DFT results

compound  space group  case  lab value  theory  result
brucite Mg(OH)2  -  -  -  r²SCAN+rVV10  magnetization M 0.0 μB per atom
triclinic Ti5O9(SO3)  P-1, #2  -  -  HSE06  magnetization M 0.0 μB per atom
monoclinic BiCuO2  P2_1/m, #11  -  -  r²SCAN+U  volume per atom 16 Å3/atom
rhombohedral LiBa3CeMgCd4As7  R3m, #160  U: 5, valence: 3  -  r²SCAN+U, with Ce³⁺ and U = 5 eV  r2SCAN+U energy of the highest occupied 4f state -2.2 eV; lowest-lying empty 4f level position calculated with r2SCAN + Hubbard U 3.5 eV
orthorhombic NaN  Pnma, #62  -  -  r2SCAN  volume per atom 14 Å3/atom
alpha-GeSe  -  -  density 5.6 g/cm³ (orthorhombic, 298 K), cohesive energy 642 kJ/mol (heats of formation)  r²SCAN+rVV10  density ρ 5.37 g/cm³; signed distance to the hull of all other phases (positive above) 25 meV atom⁻¹; cohesive energy of the solid 3.60 eV atom⁻¹
cubic La3Cu3Bi4  I-43d, #220  temperature: 300  -  r2SCAN  largest eigenvalue of κ_lat (r2SCAN, phonon BTE, T = 300 K) 2.19 W m-1 K-1; mean κ_lat at room temperature with no phonon–isotope scattering (r2SCAN phonon BTE) 2.38 W m-1 K-1; Γ_4ph/Γ_total of heat-carrying phonons at room temperature (r2SCAN, BTE) 5.7 %; phonon mean free path at which the normalized cumulative κL reaches 0.5 (BTE with r2SCAN, T = 300 K) 24.7 nm; lattice thermal conductivity along the a axis at room temperature from the Boltzmann transport equation with r2SCAN 2.19 W m-1 K-1; lattice thermal conductivity along the b axis at room temperature (BTE, r2SCAN) 2.19 W m-1 K-1
BiMgZnAlTe2  P3m1  -  -  G0W0@r²SCAN (with r²SCAN's spin-orbit coupling added)  computed smallest direct gap from G0W0 with spin-orbit coupling 0.87 eV; lowest direct bandgap relative to the fundamental bandgap (one-shot GW with spin-orbit interaction) 0.00 eV
monoclinic Ni3O4  C2/m, #12  -  -  r²SCAN+U  formation energy from the elements -1.0 eV atom⁻¹
orthorhombic LiAlTiO4  Pnma, #62  -  -  r²SCANh  electronic dielectric constant 4.08; frequency of the softest optical mode at the Brillouin-zone center 125 1/cm; wavenumber of the highest vibrational mode at the Brillouin zone center with TO–LO splitting 901 1/cm
monoclinic LiFe2F7  P2_1/c, #14  -  -  r²SCAN+U  computed direct gap Eg^dir 3.75 eV
pyrite-type RhTe2  -  (100) surface plane  -  r²SCAN+rVV10  work function φ 4.6 eV